When Mo(NtBu)2(NMe2)2 adsorbed on Mo(110), with half a layer of O in threefold hollows (2×1) (adsorbed without dissociation, 0.55/nm²) is calculated with r²SCAN+rVV10 (remark: not checked against measurements), the adsorption energy (negative if bound) is -2.57 eV.

We ran HSE06-D3//r²SCAN+rVV10 on ZrBr4 on hydroxylated α-Al2O3(0001) with 15.3 bridging OH per nm² (adsorbed without dissociation, 0.73/nm²) (remark: not checked against measurements) and found that its adsorption energy (negative if bound) is -3.16 eV.

We ran optB88-vdW//rev-vdW-DF2 on EtCpH on Ir(211) (EtCpH: 1-ethylcyclopentadiene) (remark: the same calculation in rev-vdW-DF2 missed its lab check) and found that its adsorption energy E_ads (negative = bound) is -3.39 eV and its formation energy referenced to gas-phase CH4 and H2 is 3.69 eV.

We ran HSE06-D3//r²SCAN+rVV10 on CHF3/β-Ga2O3(010) (clean surface) (adsorbed without dissociation, 0.73/nm²) (remark: not checked against measurements; the surface is metastable, as it has a lower form) and found that its adsorption energy (negative if bound) is -0.52 eV.

When pyridine adsorbed on hydroxylated wurtzite ZnO(0001), with 5.6 bridging OH per nm² (adsorbed without dissociation, 0.92/nm²) is calculated with r²SCAN+rVV10 (remark: not checked against measurements; the slab has an unscreened polarization field; a bond of the surface opens), the adsorption energy (negative if bound) is -0.87 eV.

We ran r²SCAN+rVV10//rev-vdW-DF2 on adsorbed CH3OH on the Al-terminated γ-TiAl(110) surface (remark: the same calculation in rev-vdW-DF2 missed its lab check; the slab's lower magnetic state isn't used) and found that its adsorption energy E_ads (negative = bound) is -0.80 eV and its formation energy relative to CH4(g), H2O(g) and H2(g) is 0.48 eV.

When acetylacetone (enol) adsorbed on fluorinated bixbyite In2O3(111), with 3.4 bridging F per nm² (adsorbed without dissociation, 0.56/nm²) is calculated with rev-vdW-DF2//r²SCAN+rVV10 (remark: not checked against measurements; at best metastable, as a reacted form is lower in r2SCAN+rVV10; a bond of the surface opens), the adsorption energy (negative if bound) is -1.41 eV.

When H2O2_ads on nickel (111) is calculated with RPBE//rev-vdW-DF2 (remark: the same calculation in rev-vdW-DF2 missed its lab check), the adsorption energy E_ads (negative = bound) is -0.04 eV and the formation energy referenced to gas-phase H2O and H2 is 3.45 eV.

We ran r²SCAN+rVV10//rev-vdW-DF2 on cod adsorbed on Al/Ir-terminated IrAl(110) (cod: 1,5-cyclooctadiene) (remark: the same calculation in rev-vdW-DF2 missed its lab check) and found that its adsorption energy E_ads (negative = bound) is -2.23 eV and its formation energy referenced to gas-phase CH4 and H2 is 6.98 eV.

We ran rev-vdW-DF2 on Ru(EtCp)2 adsorbed on Ru(0001), with a full layer of H in fcc hollows (coverage 0.99 per nm², intact) (remark: not checked against measurements) and found that its adsorption energy (negative if bound) is -0.84 eV.

When SeEt2 adsorbed on α-cristobalite SiO2(101) with 4.9 single silanols per nm² (adsorbed without dissociation, 0.61/nm²) is calculated with rev-vdW-DF2//r²SCAN+rVV10 (remark: the same calculation in r2SCAN+rVV10 missed its lab check), the adsorption energy (negative if bound) is -0.69 eV.

When Hf(NMe2)4 adsorbed on amorphous HfO2 with 6.7 F per nm² (adsorbed without dissociation, 0.84/nm²) is calculated with RPA@PBEsol//r²SCAN+rVV10 (remark: not checked against measurements; one small patch, and a learned potential made the glass; the surface is metastable, as it has a lower form), the adsorption energy (negative if bound) is -2.59 eV.

We ran RPBE-D3//r²SCAN+rVV10 on H2O on GaN(0001) carrying F at a 3:4 ratio to the top Ga atoms (adsorbed without dissociation, 0.95/nm²) (remark: not checked against measurements; the slab has an unscreened polarization field; a bond of the surface opens) and found that its adsorption energy (negative if bound) is -1.57 eV.

We ran r²SCAN+rVV10 on NH3 adsorbed on TiN(111), with a full layer of O in the places of the next N (coverage 1.08 per nm², intact) (remark: not checked against measurements; an idealized termination) and found that its adsorption energy (negative if bound) is -0.70 eV.

We ran RPBE-D3//r²SCAN+rVV10 on SiH4 adsorbed on chlorinated rutile TiO2(110) with 2.6 terminal and 2.6 bridging Cl per nm² (adsorbed without dissociation, 0.87/nm²) (remark: not checked against measurements; depends on the slab's thickness; at best metastable, as a reacted form is lower in r2SCAN+rVV10) and found that its adsorption energy (negative if bound) is -0.52 eV.

When CoCl2 on Al/Co-terminated CoAl(110) is calculated with rev-vdW-DF2 (remark: this method missed its lab check), the adsorption energy E_ads (negative = bound) is -3.05 eV and the E_form (ref. Co(s), HCl(g), H2(g)) is -1.55 eV.